Simulation summary

At the HISS level, In vacancy with 2 added H atoms near the amorphous HfO$_{2}$/amorphous In$_{2}$O$_{3}$ interface (3.0 Å into the amorphous In2O3 from interface 1) (remark: one site in one model; a metastable level in HSE06; the glass itself may hold the carrier; includes a wider rearrangement of the stack; the same calculation in HSE06 missed its lab check) shows a Fermi level above the amorphous In$_{2}$O$_{3}$ VBM at which charge states +3 and +2 have equal formation energy of 2.12 eV and a Fermi level above the amorphous In$_{2}$O$_{3}$ VBM at which charge states +2 and +1 have equal formation energy of 0.33 eV.